{"formula": "Sn2Hg3Se2Te3", "sg": "Imm2", "xc": "HSEsol", "calculated VBM–CBM gap [eV]": 0.00}
{"formula": "InPS", "sg": "C2/m", "xc": "HSE06+D3(BJ)", "calculated VBM–CBM gap [eV]": 1.56}